Compound & Space group & System & Method & Result \\
\hline
Cr$_2$Ru & Fd$\bar{3}$m & - & vdW-DF-C09 & density of states within about 0.4 eV of the Fermi level 0.825 states/eV per atom \\
HfTa2NbN4 & P3m1 & neutral Ta vacancy (site 2 of 2), 32-atom cell & r²SCAN+rVV10 & density of states within about 0.4 eV of the Fermi level 0.264 states/eV per atom \\
Mn$_3$Fe$_3$Ni & R3m & - & HSE06 & density of states within about 0.4 eV of the Fermi level 0.486 states/eV per atom; spin polarisation near the Fermi level -55.24 %; largest spin moment on one atom 3.809 μB \\
WGeSi & Fmm2 & - & HSE06 & density of states within about 0.4 eV of the Fermi level 0.104 states/eV per atom \\
Mn$_5$NiS$_8$ & I$\bar{4}$m2 & Zn at the Mn position (Zn$_{Mn}$) (4-fold site), 1 in 10 & vdW-DF-cx & density of states within about 0.4 eV of the Fermi level 0.528 states/eV per atom; net spin moment of the cell 15 μB; largest spin moment on one atom 3.280 μB \\
Hf$_3$CuZn$_8$ & Cm & neutral vacancy on the Zn sublattice (V$_{Zn}$) (site 4 of 4), 36-atom cell & r2SCAN & density of states within about 0.4 eV of the Fermi level 0.566 states/eV per atom \\
HgInCl & I4/mmm & Cd at the In position (Cd$_{In}$), 1 in 10 & HSE06 & density of states within about 0.4 eV of the Fermi level 0.110 states/eV per atom \\
Y$_3$Sb$_2$S & P$\bar{3}$m1 & Pb at the Sb position (Pb$_{Sb}$), 1 in 8 & PBEsol & density of states within about 0.4 eV of the Fermi level 0.318 states/eV per atom \\
Cr$_2$Rh & Fd$\bar{3}$m & - & r²SCAN-L & density of states within about 0.4 eV of the Fermi level 0.884 states/eV per atom \\
Ta$_3$NbV$_2$C$_6$ & P4mm & - & r²SCAN+SOC & density of states within about 0.4 eV of the Fermi level 0.438 states/eV per atom \\
TiAl$_2$ & Cmmm & Cu at the Al position (Cu$_{Al}$) (site 3 of 3), 1 in 24 & r²SCAN+rVV10 & density of states within about 0.4 eV of the Fermi level 0.471 states/eV per atom \\
Pt$_2$Al$_3$ & P$\bar{3}$m1 & - & r²SCAN+rVV10 & density of states within about 0.4 eV of the Fermi level 0.180 states/eV per atom \\